Calculations on Ag2Au5Zr (I4/mmm) with DFT-PBEsol yield a ΔEf of -0.25 eV per atom.